Crystal; Space group; Theory; Result
kambaldaite (NaNi₄(CO₃)₃(OH)₃·3H₂O); -; r²SCAN+U+rVV10; "bulk/shear modulus ratio 1.83; longitudinal elastic wave velocity (vl) 6.11 km s⁻¹; transverse sound velocity 3.44 km s⁻¹; average sound speed v_avg 3.82 km s⁻¹; Debye characteristic temperature 555 K; κ_min 1.7 W m-1 K-1"
Ga₃Rh₄Ni; No. 166; DFT (r2SCAN); "first-neighbor distance r(Rh–Ga) 2.53 angstrom; first-neighbor distance r(Ni–Rh) 2.60 angstrom"
C8H7N3OS; P21/c; r²SCAN+rVV10; heat of formation -0.07 eV per atom
CaK₂P₄O₁₂; No. 82; DFT (r2SCAN); "conduction-band density-of-states effective mass 0.54 m_e; conduction band effective density of states Nc at 300 K 1e+19 cm⁻³; energy difference between the first and second conduction bands 1.56 eV; hole effective mass mh* 15 m_e; density of states effective mass of holes 13 m_e; NV (300 K) 1.2e+21 cm⁻³"
Pt₈Y₂P; No. 38; DFT (r2SCAN); density of states at the Fermi level 0.38 per eV per atom
Co₂CaSbN; No. 63; DFT (r2SCAN); density of states at the Fermi level 0.23 per eV per atom
BeRb₂Cl₄; No. 11; hybrid DFT (HSE06); calculated E_gap 6.85 eV
Rh₃Na₃GeO₈; No. 166; DFT (r2SCAN); "distance to the convex hull 1 meV/atom; cohesive energy per atom 4.54 eV per atom; ρ_calc 5.66 g/cm^3"